Calculated properties

| Formula | Symmetry | Method | Density of states at the Fermi level [per eV per atom] |
|---|---|---|---|
| MnAs2 | Pnnm | r2SCAN | 0.31 |